{"formula": "HfSi2N4", "sg": "R3m", "case": "(11-20) biaxial strain, ε_∥ = -3%, ε_⊥ = 0", "xc": "GFN1-xTB (tight binding)", "mean electron mass [m_e]": 2.33}
{"formula": "CSi2O6", "sg": "C222", "xc": "GGA-PBEsol", "mean electron mass [m_e]": 0.54}
{"formula": "CaMgAsCl", "sg": "Pmm2", "xc": "r²SCAN", "remark": "doubtful: the gap is so narrow that the bands may be inverted", "mean electron mass [m_e]": 0.19}
{"formula": "TiO2", "sg": "P42/nmc", "xc": "GGA-PBEsol", "mean electron mass [m_e]": 0.70, "measured": "TiO2 (anatase, I41/amd): electron mass = 1 m_e (single crystal)"}
{"formula": "WMoTe4", "sg": "P-6m2", "xc": "GGA-PBE", "mean electron mass [m_e]": 0.46}
{"formula": "yttrium niobium oxide (YNbO4)", "sg": "P-4m2", "xc": "SCAN", "remark": "doubtful", "mean electron mass [m_e]": 0.69}
{"formula": "ordered MoSe1.5Te0.5", "sg": "P3m1", "case": "-1% isotropic strain within the (0001) plane", "xc": "r²SCAN", "mean electron mass [m_e]": 0.49}
{"formula": "rhombohedral LaAlO3", "case": "+3% isotropic strain within the (0001) plane", "xc": "r²SCAN", "mean electron mass [m_e]": 1.01}
{"formula": "ordered In0.5Al1.5O3", "sg": "Cm", "case": "lattice parameters set to InGa3O6 values", "xc": "GGA-PBEsol", "mean electron mass [m_e]": 0.28}
{"formula": "marcasite-type OsAs2", "case": "+0.5% isotropic strain within the (010) plane", "xc": "GGA-PBEsol", "remark": "doubtful", "mean electron mass [m_e]": 0.31}
{"formula": "ordered Hf0.5Zr0.5O2", "sg": "Pmmn", "xc": "GGA-PBEsol", "mean electron mass [m_e]": 0.89}
{"formula": "zinc indium telluride (ZnIn2Te4)", "sg": "I-4", "xc": "LDA", "mean electron mass [m_e]": 0.08}
{"formula": "rock-salt MgS", "sg": "Fm-3m", "case": "-2% isotropic strain within the (001) plane", "xc": "LDA", "mean electron mass [m_e]": 0.34}
{"formula": "potassium cobalt iodide (K2CoI4)", "sg": "P21/m", "case": "-0.8% isotropic strain within the (001) plane", "xc": "GGA-PBEsol", "remark": "doubtful", "mean electron mass [m_e]": 2.31}
{"formula": "GeSi11", "sg": "P3m1", "xc": "r²SCAN", "mean electron mass [m_e]": 0.28}
{"formula": "Al3P2As", "sg": "Cm", "xc": "r²SCAN", "remark": "doubtful", "mean electron mass [m_e]": 0.32}
{"formula": "zirconium tin hafnium oxide (Zr2SnHfO8)", "sg": "I-42m", "xc": "r²SCAN", "mean electron mass [m_e]": 0.76}
{"formula": "β-Y2Si2O7", "sg": "C2/m", "case": "+3% biaxial strain in the (001) plane", "xc": "LDA", "mean electron mass [m_e]": 0.55}
{"formula": "WMo3S6Se2", "sg": "Pmm2", "xc": "GFN1-xTB (tight binding)", "remark": "doubtful: it relaxed to a cell whose proportions differ from the given one's by over 8%", "mean electron mass [m_e]": 0.78}
{"formula": "Y2PF3", "sg": "Cmmm", "case": "at 6 GPa", "xc": "GLLB-SC", "mean electron mass [m_e]": 0.99}
{"formula": "ScGa2BN4", "sg": "Pm", "xc": "mBJ", "mean electron mass [m_e]": 0.46}
{"formula": "SiO2", "sg": "Cc", "case": "under 4 GPa", "xc": "RPBE", "mean electron mass [m_e]": 1.02, "measured": "SiO2 (amorphous): electron mass = 0.5 m_e (film, tunnelling effective mass, thermally grown thin oxide, Fowler-Nordheim tunnelling)"}
{"formula": "Te3Cl2", "sg": "P21/c", "xc": "r²SCAN+D3(BJ)", "remark": "doubtful", "mean electron mass [m_e]": 1.40}
{"formula": "rubidium silver telluride (Rb5AgTe3)", "sg": "P-62m", "case": "under 4 GPa", "xc": "GLLB-SC", "mean electron mass [m_e]": 0.34}